- SrAgF₄ in I4/mcm, #140: HSE atomic volume 16 Å³ per atom
- Pt2Te2ClF3 in P1: r2SCAN+rVV10 atomic volume 20 Å³ per atom
- LuTl₂InCl₆ in R3, #146: HSE atomic volume 35 Å³ per atom
- ZnSiPAs in I2₁2₁2₁, #24: LDA atomic volume 20 Å³ per atom
- Tl2Se in P-3m1: vdW-DF3-opt1 atomic volume 31 Å³ per atom
- hexagonal rhodium monoboride: LDA atomic volume 10 Å³ per atom
- SrCu₂O₂ in I4₁/amd, #141, +1% strain applied along the [001] axis: PBEsol+D3 atomic volume 14 Å³ per atom
- ordered Hf₀.₅Ti₀.₅C in P4/mmm, #123: PET-OMAD-S (machine-learned potential) atomic volume 11 Å³ per atom